First-principles data

Hf0.5Zr0.5O2 with the monoclinic P21/c structure and 12.5% cationic substitution by Sn, stress-free, one quasi-random Hf14Zr14Sn4O64 cell
functional: r²SCAN
remark: not checked against measurements
smallest of the three pseudocubic lattice parameters: 5.134 angstrom
intermediate pseudocubic lattice parameter: 5.178 angstrom
length of the longest pseudocubic cell edge: 5.335 angstrom

YSi (space group Cmcm), stoichiometric crystal
functional: r2SCAN + transition-state theory with r2SCAN vibrations
remark: this method missed its lab check on diffusion in compounds; a lower path may exist
Ea of the formula-unit net-transport diffusivity (not tracer) at 300 °C, ∥ b: 4.70 eV
base-10 logarithm of the formula-unit diffusion coefficient for net, non-tracer transport along [010], in cm²/s, at 100 °C: -62.7
base-10 logarithm of the formula-unit diffusion coefficient for net, non-tracer transport along [010], in cm²/s, at 300 °C: -40.5
base-10 logarithm of the formula-unit diffusion coefficient for net, non-tracer transport along [010], in cm²/s, at 400 °C: -34.3
pre-exponential factor of the net-transport (non-tracer) diffusion coefficient of whole formula units along the b axis: 7 cm²/s
pressure-derived activation volume Va of the formula-unit mass-transport diffusivity (non-tracer), along [010]: 1.51 atomic volumes

amorphous indium gallium zinc oxide with an atomic ratio of In:Ga:Zn = 3:1:2, O atom (bonded to 1 In, 1 Ga and 1 Zn; 3.79 Å from the defect) at an O vacancy (charge 0; the missing O was bonded to 1 In and 3 Zn; nearest metals In at 1.7 Å, Zn at 2.0 Å, Zn at 2.3 Å, Zn at 2.5 Å and Zn at 3.4 Å)
functional: LAK on r2SCAN geometries
remark: such values missed their lab check; a learned potential made the glass; it may ionize in a larger cell
¹⁷O quadrupolar coupling constant C_Q: 4.62 MHz

atomic I adsorbed on N-terminated ε-TaN(10-11)
functional: rev-vdW-DF2
remark: this method missed its lab check
ΔE_ads (negative for stable adsorption): -3.80 eV
reaction energy of formation from gaseous HI and gaseous H2: -2.68 eV

InGaZnO4 (amorphous, quench rate = 270 K/ps), nearest metal to an H on metal at interstitial H (charge -1)
functional: HSE06 ΔSCF on r2SCAN geometries
remark: not checked against measurements; a learned potential made the glass; without the cell's charged background, about 0.2 eV higher per unit of positive charge; some sites include a lasting rearrangement of the glass; most sites probably have a lower form
Ga 2p ⟨ΔEb⟩ over 12 Ga sites (zero at the mean Ga binding energy of the film without defects): -0.33 eV
lowest shift in Ga 2p core-electron binding energy (ΔCEBE) among 12 gallium sites, measured from the gallium mean in the defect-free film: -0.65 eV
maximum ΔEB(Ga 2p) over 12 Ga-occupied sites, referenced to the mean for Ga in the defect-free film: 0.16 eV
ΔBE(Ga 2p) vs. the defect-free film's Ga mean, avg. of the 5 sites bonded to 3 O + 1 H: -0.31 eV
ΔBE(Ga 2p) vs. the defect-free film's Ga mean, avg. of the 7 sites bonded to 4 O + 1 H: -0.35 eV
In 3d ⟨ΔEb⟩ over 6 In sites (zero at the mean In binding energy of the film without defects): -0.08 eV

Al(C2H5)Cl* → AlCl* + C2H5* step on the Al-terminated (110) facet of γ-TiAl
functional: rev-vdW-DF2
remark: this method puts whole depositions too far uphill
energy of reaction with all species adsorbed separately: 0.36 eV

Nb(110) with 3.3 Cl/nm² on the terrace, etch step *NbCl4 + *Cl → NbCl5(g) (the Nb is an adatom, and takes Cl from the terrace), 1.23 nm² cell
functional: rev-vdW-DF2//r2SCAN+rVV10
remark: not checked against measurements
reaction energy to the separated products: 6.50 eV

restructured pre-fluorinated rutile TiO2(110) carrying terminal and bridge-bonded F, following adsorption of 0.9 HF molecules per nm², 1.15 nm² cell
functional: r2SCAN+rVV10
remark: sensitive to the slab's thickness
mean net atomic charge (Bader) before modification, surface O that gains 1 added H neighbours: -0.99 e
mean net atomic charge (Bader) after modification, surface O with 1 added H neighbours: -1.21 e
mean d(O–Ti) of intact back bonds, pre-modification, surface O receiving 1 added H: 1.808 angstrom
mean O–Ti back-bond length after modification, intact back bonds of surface O bonded to 1 added H: 1.992 angstrom

anatase-phase TiO2 with 2 Ti replaced by Sb and 2 O replaced by N in a cell of 8 formula units, lowest arrangement found, stress-free
functional: GGA-PBEsol
remark: the same calculation in r2SCAN+rVV10 missed its lab check; these methods wrongly put other TiO2 phases below rutile
energy relative to rutile: -6.8 meV per formula unit

3C-SiC, Rh at the Si position, charge +1, no free-carrier scattering, 1e20 defects/cm³
functional: r2SCAN + T-matrix and Boltzmann transport
remark: this method missed its lab check on dopants that give free carriers; the defect's scattering is probably a little low; may not be converged in the phonon mesh
κ_lat(200 K): 294 W/(m K)
κ_lat(400 K): 174 W/(m K)
κ_lat(600 K): 125 W/(m K)

aqueous conversion of [Cu(CH4N2O)(H2O)2]⁺ (distorted T-shaped, singlet, ligand bound by 1 carbonyl O) to [Cu(CH4N2O)(H2O)3]⁺ (tetrahedral, singlet, ligand bound by 1 amide N), balanced by liquid water; ligand, in any protonation state: urea
functional: LC-ωPBE-D3(BJ)/SMD//B3LYP-D4 with no outer waters
remark: not checked against measurements
ΔG° at 25 °C: 20.3 kJ/mol

Ru(0001), with a quarter layer of O in hcp hollows (2×2), O atom (bonded to 2 H, and to Ru of the surface) of intact adsorbed H2O, coverage 0.99 per nm²
functional: r2SCAN on r2SCAN+rVV10 geometries
O Bader charge (ground state): -1.23 e
Bader atomic charge q(O) in the core-hole final state, hole charge counted: -0.95 e
extra electrons in the adsorbate's Bader volumes with the core hole relative to the ground state (overestimate of charge transfer): 0.38

solid Fe(CO)5, molecular crystal, space group C2/c, 2 formula units per primitive cell
functional: rev-vdW-DF2
remark: this method missed its lab check on differences between like compounds; probably too high, as the crystal has no thermal expansion or disorder
Δ_subS at 298 K and 1 bar: 178 J/(mol K)

amorphous indium gallium zinc oxide with an atomic ratio of In:Ga:Zn = 1:1:2, O atom (of a hydroxyl; neighbours Zn at 1.99 Å (which has 4 O), Zn at 2.19 Å (5 O), In at 2.28 Å (6 O); H at 0.969 Å; 0.97 Å from the defect) at interstitial H (charge -1; as a hydroxyl; nearest metals Zn at 2.4 Å, Zn at 2.5 Å, In at 2.7 Å, Zn at 2.8 Å and Zn at 3.3 Å)
functional: r2SCAN ΔSCF
remark: a learned potential made the glass; metals trap two of the electrons, and in HSE06 such forms are almost never as stable as charge +1; includes a lasting rearrangement of the glass; without the cell's charged background, about 0.2 eV higher per unit of positive charge
O 1s chemical shift in binding energy, referenced to the average of all O sites in the defect-free film: 1.70 eV

initially bare monoclinic HfO2(-111), after replacing 1.5 O per nm² by 2 Cl each, 1.31 nm² cell
functional: HSE06//r2SCAN+rVV10
shift of the vacuum level from the unmodified surface, relative to the potential deep in the slab: 0.61 eV

V_O defect in the interface region of HfO2 on Si(001), 3.8 Å into the amorphous HfO2 from interface 1, the upper (001) face of Si against HfO2, at a site bonded to 4 Hf
functional: HSE
remark: one site in one model; one charge is only metastable; not converged with the cell's size; a lower structure may be missing; this method missed its lab check
Et − Ev (+2/+1), Si: 2.02 eV
(+2/+1) charge transition level below the CBM of Si: -0.89 eV
(+2/+1) charge transition level above the VBM of amorphous HfO2: 4.32 eV
depth of the (+2/+1) defect level below the conduction band edge of amorphous HfO2: 1.23 eV
Et − Ev (+2/0), Si: 1.91 eV
(+2/0) charge transition level below the CBM of Si: -0.79 eV